Computed values

1. platinum telluride (PtTe) (space group #166), point defect Nb_Pt, on 1 of 14 sublattice sites: DFT (r2SCAN) D(E) averaged from about 0.4 eV below to about 0.4 eV above EF 0.444 states/eV per atom
2. L12 Fe3Ge, point defect Re_Fe, on 1 of 24 sublattice sites: hybrid DFT (HSE06) D(E) averaged from about 0.4 eV below to about 0.4 eV above EF 0.340 states/eV per atom, near-EF spin polarization -15.04 %, total magnetic moment per cell 65.55 μ_B, maximum local spin moment 3.047 μ_B
3. HfSnSe2Te2 (space group P-3m1), Bi substituting for Hf, 1 in 4: r²SCAN+D3(BJ) D(E) averaged from about 0.4 eV below to about 0.4 eV above EF 0.218 states/eV per atom
4. CuZnAs (space group Cmc21), S substituting for As, 1 in 8: r²SCAN+D3(BJ)-ATM D(E) averaged from about 0.4 eV below to about 0.4 eV above EF 0.156 states/eV per atom
5. MgYAu2 (space group Fm-3m), In substituting for Au, 1 in 16: hybrid DFT (HSE06) D(E) averaged from about 0.4 eV below to about 0.4 eV above EF 0.444 states/eV per atom
6. SrPdZnGa intermetallic (space group #160), point defect La_Sr, on 1 of 8 sublattice sites: hybrid DFT (HSE06) D(E) averaged from about 0.4 eV below to about 0.4 eV above EF 0.359 states/eV per atom
7. tungsten ruthenium cobalt silicide (WRuCoSi3) (space group #25): DFT (LDA) D(E) averaged from about 0.4 eV below to about 0.4 eV above EF 0.422 states/eV per atom
8. scandium hafnium nitride (ScHfN) (space group #156), point defect V_Sc^0, supercell of 27 atoms: DFT (PBEsol) D(E) averaged from about 0.4 eV below to about 0.4 eV above EF 0.724 states/eV per atom
9. Nb2WMo4 intermetallic (space group #160), vanadium replacing molybdenum (next to 4 Mo and 4 Nb), on 1 of 16 sublattice sites: DFT (PBEsol) D(E) averaged from about 0.4 eV below to about 0.4 eV above EF 0.541 states/eV per atom
10. Nb2Pd9Zn intermetallic (space group #123), point defect O_i^0, supercell of 24 atoms: DFT (PBEsol) (remark: doubtful: the average over energy may be far from the value at the Fermi level itself, and can even change the other way) D(E) averaged from about 0.4 eV below to about 0.4 eV above EF 0.419 states/eV per atom
11. Ti2TaAl3 intermetallic (space group #65): hybrid DFT (HSE06) D(E) averaged from about 0.4 eV below to about 0.4 eV above EF 0.467 states/eV per atom
12. Pt3Pd7 intermetallic (space group #2), point defect Ag_Pd (site 1 of 4), on 1 of 21 sublattice sites: DFT (PBEsol) D(E) averaged from about 0.4 eV below to about 0.4 eV above EF 1.569 states/eV per atom
13. samarium ruthenium phosphide (SmRu2P2) (space group #139): DFT (PBEsol) D(E) averaged from about 0.4 eV below to about 0.4 eV above EF 1.683 states/eV per atom, near-EF spin polarization 78.58 %, maximum local spin moment 5.536 μ_B
14. Pt3Sn4 intermetallic (space group #166), point defect V_Pt^0 (next to 1 Pt and 7 Sn), supercell of 28 atoms: hybrid DFT (HSE06) D(E) averaged from about 0.4 eV below to about 0.4 eV above EF 0.305 states/eV per atom
15. Ti10VSb5 (space group C2): hybrid DFT (HSE06) D(E) averaged from about 0.4 eV below to about 0.4 eV above EF 0.619 states/eV per atom
16. Ti2CoCuAl4 (space group R-3m): hybrid DFT (HSE06) D(E) averaged from about 0.4 eV below to about 0.4 eV above EF 0.521 states/eV per atom
17. Pt2CuAl5 (space group Cmmm): DFT (PBEsol) D(E) averaged from about 0.4 eV below to about 0.4 eV above EF 0.336 states/eV per atom
18. ZrRuRhGa intermetallic (space group #216), point defect Ti_Zr, on 1 of 8 sublattice sites: r²SCAN+D3(BJ) D(E) averaged from about 0.4 eV below to about 0.4 eV above EF 0.146 states/eV per atom
19. A15 Nb3Pt (space group Pm-3n), Ni substituting for Pt, 25% Ni: HSE03 (remark: doubtful: the average over energy may be far from the value at the Fermi level itself, and can even change the other way) D(E) averaged from about 0.4 eV below to about 0.4 eV above EF 0.877 states/eV per atom
20. Zr6C5O (space group #12): hybrid DFT (HSE06) D(E) averaged from about 0.4 eV below to about 0.4 eV above EF 0.190 states/eV per atom
21. anti-CdI2-type Ti2O (space group P-3m1), Ag substituting for Ti, 1 in 18: DFT (PBEsol) D(E) averaged from about 0.4 eV below to about 0.4 eV above EF 0.524 states/eV per atom
22. VIr3 (space group Pm-3m), Ta substituting for V, 1 in 8: DFT (PBEsol) D(E) averaged from about 0.4 eV below to about 0.4 eV above EF 0.615 states/eV per atom
23. hafnium zirconium titanium nitride (Hf3ZrTi2N6) (space group #123), point defect Zr_Ti^0, supercell of 48 atoms: DFT (LDA) D(E) averaged from about 0.4 eV below to about 0.4 eV above EF 0.381 states/eV per atom
24. AuAg3 intermetallic (space group #62), point defect Hg_Au, on 1 of 8 sublattice sites: DFT (r2SCAN) D(E) averaged from about 0.4 eV below to about 0.4 eV above EF 0.248 states/eV per atom
25. hafnium zirconium nitride (Hf2ZrN) (space group #52): BEEF-vdW D(E) averaged from about 0.4 eV below to about 0.4 eV above EF 0.641 states/eV per atom
26. Cu5AlP (space group P4/mmm), neutral Cu vacancy (12-fold site), 28-atom cell: DFT (r2SCAN) D(E) averaged from about 0.4 eV below to about 0.4 eV above EF 0.321 states/eV per atom
27. niobium silicide (Nb5Si4) (space group #193), point defect V_Nb^0 (7-fold site), supercell of 36 atoms: HISS D(E) averaged from about 0.4 eV below to about 0.4 eV above EF 0.363 states/eV per atom
28. ScHf3Zr2 intermetallic (space group #189): DFT (r2SCAN) D(E) averaged from about 0.4 eV below to about 0.4 eV above EF 0.793 states/eV per atom
29. Mn7P4 (space group P-6m2): DFT (r2SCAN) D(E) averaged from about 0.4 eV below to about 0.4 eV above EF 0.509 states/eV per atom, near-EF spin polarization -16.96 %, maximum local spin moment 4.001 μ_B
30. Pt2CuAl2 (space group P4/mbm), neutral Al vacancy, 30-atom cell: DFT (PBEsol) D(E) averaged from about 0.4 eV below to about 0.4 eV above EF 0.261 states/eV per atom
31. VWRh6 (space group P-6m2), neutral C interstitial, 24-atom cell: DFT (PBEsol) D(E) averaged from about 0.4 eV below to about 0.4 eV above EF 0.744 states/eV per atom
32. Sr4PSe2 (space group #63), point defect S_P, on 1 of 6 sublattice sites: DFT (PBEsol) D(E) averaged from about 0.4 eV below to about 0.4 eV above EF 0.496 states/eV per atom